First-principles data

formula & symmetry & case & theory & remark & result \\
\hline
MoPd$_{2}$ & I4/mmm & - & PBEsol & - & resistivity–mean free path product in the basal plane 23.14 10⁻¹⁶ Ω m²; product of resistivity and electron mean free path along the c direction 14.64 10⁻¹⁶ Ω m² \\
WAg$_{2}$Ni & P4/mmm & - & PBEsol & doubtful: the cell is unstable against strain in DFT & C$_{11}$ 235.9 GPa; C$_{12}$ 259.8 GPa; C$_{13}$ 119.3 GPa; C$_{33}$ 251.4 GPa; C$_{44}$ 50.61 GPa \\
Sc2HfAg & P4/mmm & - & vdW-DF3-opt2 & doubtful & DOS near E$_{F}$ (about ±0.2 eV) 1.042 states/eV per atom; average Fermi velocity 2.789 10⁵ m/s \\
CuAl$_{7}$ & P4/mmm & - & PBEsol & - & polycrystalline shear modulus in the Voigt-Reuss-Hill approximation 35.67 GPa; VRH-averaged elastic modulus E 94.71 GPa; C$_{11}$ 126.4 GPa; C$_{12}$ 88.68 GPa; C$_{13}$ 65.09 GPa; C$_{33}$ 134.5 GPa \\
SrPtWO$_{6}$ & P312 & - & PBEsol & - & volume 14.1 Å^3/atom \\
Cd3HgS4 & Amm2 & - & HISS & - & calculated band gap 2.01 eV \\
MgRhZn & Amm2 & +3% biaxial strain in the (100) plane & v2-sregTM & - & calculated band gap 0.00 eV \\
ordered SnSe$_{1.5}$S$_{0.5}$ & Fmm2 & - & PET-OMAD-S (machine-learned potential) & - & volume 23.9 Å^3/atom \\
Ti$_{3}$MnFe$_{2}$ & P4/mmm & - & LDA & doubtful: it includes the strain energy of another functional's geometry & formation energy -0.43 eV/atom \\
SrZn$_{4}$Si$_{3}$ & P4/mmm & - & LDA (VWN) & - & DOS near E$_{F}$ (about ±0.2 eV) 0.232 states/eV per atom \\
LiAg$_{2}$AlF$_{6}$ & Fm$\bar{3}$m & - & TPSS & doubtful: it includes the strain energy of another functional's geometry & formation energy -2.39 eV/atom \\
Cs$_{2}$KMoI$_{6}$ & Fm$\bar{3}$m & - & HSE06 & doubtful & maximum spin magnetic moment on a single atom 2.571 μB \\
ordered Mg$_{0.4}$Zn$_{0.6}$Te & I$\bar{4}$m2 & +0.75% uniaxial strain along [110] & HSE12s & - & calculated band gap 2.51 eV \\
HfCoGe$_{2}$ & P4/nmm & +3% biaxial strain in the (110) plane & PET-OMat-S (machine-learned potential) & - & ΔE vs. the undeformed cell 22.73 meV/atom; ⟨σ$_{∥}$⟩ (tension positive) 7.273 GPa \\
V2Ag & Fmmm & - & PBEsol & - & softest optical mode frequency at q = 0 (negative if unstable) 61.94 cm^-1; λ$_{e}$-ph 0.632; mean free path of electrons at 300 K 4.715 nm \\
YCrF6 & R-3 & -4.5% biaxial strain in the (0001) plane, other dimensions held & HSE06 & - & softest optical mode frequency at q = 0 (negative if unstable) 81.88 cm^-1 \\